Calculated properties

Formula & System & Method & Remark & Result \\
\hline
NO* on Al/Cu-terminated θ-CuAl$_2$(101) & lateral cell area: 1.41 nm² & rev-vdW-DF2 & not checked against measurements; at best metastable in rev-vdW-DF2 & mean adsorption energy per adsorbate (negative if bound) (0.7 per nm²) -3.11 eV \\
adlayer of iPr-dad on Al-terminated NiAl(100) & 1.49 nm² cell, iPr-dad: 1,4-diisopropyl-1,4-diazabutadiene & rev-vdW-DF2 & not checked against measurements & mean adsorption energy per adsorbate (negative if bound) (0.7 per nm²) -4.05 eV; mean adsorption energy per adsorbate (negative if bound) (1.3 per nm²) -4.02 eV; mean adsorption energy per adsorbate (negative if bound) (2.0 per nm²) -3.59 eV \\